Computed values

* Al5GaP3As3 (P31m): GGA-PBE Vickers hardness predicted by an empirical model 6.393 GPa, longitudinal sound speed in the polycrystalline material 6.306 km s⁻¹, speed of sound (shear waves, polycrystal) 3.603 km s⁻¹, θD^el 424.3 K
* In3Al2GaN6 (P31m): LDA Vickers hardness predicted by an empirical model 11.67 GPa, longitudinal sound speed in the polycrystalline material 6.751 km s⁻¹, speed of sound (shear waves, polycrystal) 3.594 km s⁻¹, θD^el 511.5 K
* GaB3Sb4 (P-43m): WC (remark: doubtful: the k-mesh, or the interpolation on it, may be too coarse) Vickers hardness predicted by an empirical model 7.785 GPa, longitudinal sound speed in the polycrystalline material 5.082 km s⁻¹, speed of sound (shear waves, polycrystal) 2.920 km s⁻¹, θD^el 354.4 K
* In4As3Sb (P-43m): GGA-PBEsol Vickers hardness predicted by an empirical model 3.565 GPa, longitudinal sound speed in the polycrystalline material 3.844 km s⁻¹, speed of sound (shear waves, polycrystal) 2.052 km s⁻¹, θD^el 220.0 K